With GFN1-xTB (tight binding), we obtain for SnGe [Imm2] (-2% uniaxial strain along [010]) a strain energy of 2.050 meV per atom and a longitudinal stress in uniaxial tension (+) or compression (−) of -1.153 GPa.
Calculations on Ni8GeSi7 [Pm] (+2% biaxial strain in the (100) plane, other dimensions held) with MACE-MPA-0 (machine-learned potential) yield a strain energy of 10.76 meV per atom and an avg. in-plane stress (+ = tension) of 6.645 GPa.
With DFT (PBE), we obtain for BaPbTi<sub>2</sub>O<sub>6</sub> [#38] (-1.5% equibiaxial strain in (001)) a strain energy of 5.946 meV per atom and an avg. in-plane stress (+ = tension) of -4.990 GPa.
With MACE-MPA-0+D3(BJ) (machine-learned potential), we obtain for GaAlSeS [P3m1] (+1.2% biaxial strain in the (0001) plane) a strain energy of 2.320 meV per atom and an avg. in-plane stress (+ = tension) of 1.303 GPa.
Calculations on NbWMo2S8 [Cm] (-1.2% uniaxial strain along [010]) with GFN1-xTB (tight binding) yield a strain energy of 1.142 meV per atom and a longitudinal stress in uniaxial tension (+) or compression (−) of -1.856 GPa.
With rigid-ion Morse (force field), we obtain for ordered Mg<sub>0.5</sub>Zn<sub>0.5</sub>SiO<sub>3</sub> [#8] (+2% uniaxial strain parallel to [010]) a strain energy of 3.593 meV per atom and a longitudinal stress in uniaxial tension (+) or compression (−) of 5.683 GPa.
With DFT (PBEsol), we obtain for Y<sub>2</sub>Sc<sub>5</sub>N<sub>7</sub> [#166] (under biaxial strain of -2.25% in the (0001) plane, other dimensions fixed) a strain energy of 20.14 meV per atom and an avg. in-plane stress (+ = tension) of -12.16 GPa.
With DFT (PBEsol), we obtain for Ba2ZrTiO6 [P4/mmm] (-0.8% biaxial strain in the (100) plane) a strain energy of 2.005 meV per atom and an avg. in-plane stress (+ = tension) of -2.865 GPa.
Calculations on PdNi3Ge2Si2 [Pm] (+2.4% biaxial strain in the (100) plane) with DFT (PBEsol) (remark: doubtful) yield a strain energy of 11.07 meV per atom.
With DFT (PBEsol), we obtain for ordered In<sub>0.4</sub>Ga<sub>0.6</sub>As [#160] (under biaxial strain of +1.5% in the (0001) plane, other dimensions fixed) a strain energy of 5.015 meV per atom and an avg. in-plane stress (+ = tension) of 2.082 GPa.
With PET-OMAD-S (machine-learned potential), we obtain for ordered GeS<sub>0.5</sub>Se<sub>0.25</sub>Te<sub>0.25</sub> [#8] (+1.5% uniaxial strain parallel to [001]) a strain energy of 0.817 meV per atom and a longitudinal stress in uniaxial tension (+) or compression (−) of 0.833 GPa.
With DFT (PBEsol), we obtain for ordered Ta<sub>1.5</sub>Nb<sub>0.5</sub>VN<sub>3</sub> [#150] (-0.8% equibiaxial strain in (0001)) a strain energy of 3.090 meV per atom and an avg. in-plane stress (+ = tension) of -5.609 GPa.